Computed values

W (wolfram) [Im-3m], (123)[-1-11] shear loading, all other σ_ij = 0
functional: DFT-r2SCAN
distance between the W-W neighbours that the load stretches most (at 0% shear strain): 3.167 Å
distance between the W-W neighbours that the load stretches most (at 1.4% shear strain): 3.187 Å
distance between the W-W neighbours that the load stretches most (at 3.5% shear strain): 3.218 Å
distance between the W-W neighbours that the load stretches most (at 7% shear strain): 3.273 Å
distance between the W-W neighbours that the load stretches most (at 10.5% shear strain): 3.332 Å
distance between the W-W neighbours that the load stretches most (at 14% shear strain): 3.393 Å